Within PBEsol+DMFT, FeCo$_2$Al$_4$ (space group No. 139) is found to have a maximum dynamically screened moment of a d shell in the paramagnetic state of 0.199 μB, a maximum instantaneous local moment of a d shell of 1.654 μB and a QP mass enhancement of 1.435.

MoRh$_2$ (space group No. 139) was studied in PBEsol, where its V/N equals 14.1 Å³ per atom.

Within PBEsol, Al$_2$B$_4$As$_3$PSb$_2$ (space group No. 8) (+3% uniaxial strain along [010], other dimensions held) (remark: doubtful: the gap is so narrow that the bands may be inverted) is found to have a conduction-band effective mass of 0.16 mₑ.

Within vdW-DF3-opt2, Ni2In-type SrH$_2$ is found to have a ΔE$_f$ of -0.61 eV atom⁻¹. Experiment gives SrH2 (α, PbCl2 type, Pnma) a formation enthalpy of -177 kJ/mol (298 K).

Within HSE06, MgZn$_3$Cd$_6$S$_2$Te$_8$ (space group No. 1) is found to have a calculated minimum direct band gap of 1.579 eV.

C40 TiSi2 (space group P6222) (+1.5% uniaxial strain along [1-100], other dimensions held) was studied in HSE06, where its DOS within ~0.2 eV of E$_F$ equals 0.311 states/eV per atom, its E$_{strain}$ equals 3.184 meV/atom and its uniaxial stress σ (positive in tension) equals 4.882 GPa.

Within PBEsol, Ba$_2$Pb$_4$HfO$_8$ (space group No. 139) is found to have a V/N of 18.6 Å³ per atom.

V3WSi2C6 (space group P3m1) (P3m1 order with 8% unlike pairs) was studied in r2SCAN, where its magnetization M equals 0.05 μB per atom.

Within HSE06, Sn3P4 (space group P-43m) (+1.6% biaxial strain in the (111) plane) is found to have a lattice parameter along the a axis of 5.641 angstrom, a ρ of 4.441 g/cm3, an average nearest-neighbor distance of 2.539 angstrom, a shortest Sn nearest-neighbour distance of 2.536 angstrom, a longest center-to-vertex distance in the Sn coordination polyhedron of 2.558 angstrom and a strain perpendicular to the (111) plane of -0.588 %.

C$_6$H$_6$O$_4$ (space group No. 4) (at 4 GPa) was studied in rVV10, where its harmonic mean of the directional hole effective masses equals 2.437 mₑ.

Si$_3$GeC$_4$ (space group No. 38) was studied in r2SCAN0, where its V/N equals 11.0 Å³ per atom.

Within PBEsol, Cs$_2$Ca$_2$PAs (space group No. 99) is found to have a harmonic mean of the directional hole effective masses of 0.990 mₑ, a VRH shear modulus G of 12.05 GPa, an E$_{Hill}$ of 30.76 GPa, an elastic tensor component C$_{11}$ of 47.77 GPa and an elastic tensor component C$_{12}$ of 7.74 GPa.

Within r2SCAN-L, Cr3IrN (space group Pm-3m) is found to have a DOS within ~0.2 eV of E$_F$ of 1.233 states/eV per atom, a spin polarisation of the electronic states near the Fermi level of 13.63 % and a largest single-site spin moment (m$_{max}$) of 0.437 μB.

AgSmS$_2$ (space group No. 166) was studied in MACE-MPA-0 (machine-learned potential), where its V/N equals 22.3 Å³ per atom.

Within HSE06, MnAl (space group No. 221) (+0.75% uniaxial strain along [111]) is found to have a DOS within ~0.2 eV of E$_F$ of 0.316 states/eV per atom, a spin polarisation of the electronic states near the Fermi level of -34.61 % and a largest single-site spin moment (m$_{max}$) of 3.463 μB. Measurements on unstrained MnAl (τ, P4/mmm) find an ordered moment of 1.94 μB (for Mn).

Within r2SCAN, MnFeHfGa2 (space group I-4m2) is found to have a DOS within ~0.2 eV of E$_F$ of 0.641 states/eV per atom, a spin polarisation of the electronic states near the Fermi level of -7.85 %, a largest single-site spin moment (m$_{max}$) of 3.257 μB and an orbital contribution to the magnetic moment of the most magnetic element of -0.005 μB.

Within r2SCANh, Y$_2$S$_2$Te (space group No. 164) is found to have a calculated minimum direct band gap of 2.964 eV.

Pt$_7$Pb (space group No. 225) was studied in PET-OMAD-S (machine-learned potential), where its VRH shear modulus G equals 43.81 GPa, its E$_{Hill}$ equals 123.0 GPa, its elastic tensor component C$_{11}$ equals 248.2 GPa, its elastic tensor component C$_{12}$ equals 195.6 GPa, its elastic tensor component C$_{44}$ equals 61.70 GPa and its Voigt-Reuss-Hill Poisson ratio ν$_{VRH}$ equals 0.404.

K$_2$Li$_2$HfSe$_4$ (space group No. 12) was studied in AM05, where its calculated energy band gap equals 1.04 eV.

YSc$_2$GaN$_4$ (space group No. 1) (P1 order with 54% unlike pairs) was studied in HSE06, where its energy difference ΔE with respect to the Cm arrangement having 54% dissimilar-atom pairs equals 17.51 meV/atom.

Within PBEsol, Hg$_2$Mg$_3$SSe$_4$ (space group No. 160) (remark: doubtful: the gap is so narrow that the bands may be crossed or inverted) is found to have a calculated minimum direct band gap of 0.142 eV.

Within PBEsol, Rb$_2$Li$_2$ZrTe$_4$ (space group No. 21) (remark: without LO-TO splitting) is found to have a top zone-centre optical mode of 372 cm-1.

Sn$_2$BiNbO$_6$ (space group No. 146) (+3% uniaxial strain along [11-20]) was studied in LDA, where its harmonic mean of the directional hole effective masses equals 0.612 mₑ.

TiMn4Mo5 (space group P4/mmm) was studied in PBEsol, where its bulk elastic modulus equals 226 GPa.

Within vdW-DF3-opt1, LaRuGeSi (space group No. 11) is found to have a ΔE$_f$ of -0.85 eV atom⁻¹.

Mo4IrCoSi2 (space group P-4m2) was studied in r2SCAN, where its DOS within ~0.2 eV of E$_F$ equals 0.527 states/eV per atom, its spin polarisation of the electronic states near the Fermi level equals 64.78 %, its largest single-site spin moment (m$_{max}$) equals 1.464 μB and its orbital contribution to the magnetic moment of the most magnetic element equals 0.031 μB.

Mg2Zn3S2Se3 (space group Imm2) (+1% biaxial strain in the (010) plane) was studied in r2SCAN, where its V/N equals 23.0 Å³ per atom.

Fe$_6$CoSi (space group No. 123) was studied in SevenNet-0 (machine-learned potential), where its ΔE$_f$ equals -0.18 eV atom⁻¹.

Within HISS, CoPtSi$_2$ (space group No. 26) is found to have a DOS within ~0.2 eV of E$_F$ of 0.098 states/eV per atom, a VRH shear modulus G of 134.4 GPa, an E$_{Hill}$ of 336.2 GPa, a Voigt-Reuss-Hill Poisson ratio ν$_{VRH}$ of 0.251, a speed of sound (longitudinal, polycrystalline) of 6.337 km s⁻¹ and a S-wave velocity of the polycrystalline material of 3.655 km s⁻¹.

Pb2HgO2Cl2 (space group C2/m) (+2.4% biaxial strain in the (010) plane) was studied in r2SCAN+rVV10, where its lattice parameter along the a axis equals 12.08 angstrom, its lattice constant b equals 3.827 angstrom, its ρ equals 7.683 g/cm3, its average nearest-neighbor distance equals 2.428 angstrom and its strain perpendicular to the (010) plane equals -2.167 %.

Within r2SCAN, Gd$_3$TiO (space group No. 115) (remark: doubtful) is found to have a V/N of 22.8 Å³ per atom.

ZrIrCuIn (space group F-43m) was studied in optPBE-vdW, where its bulk elastic modulus equals 148 GPa.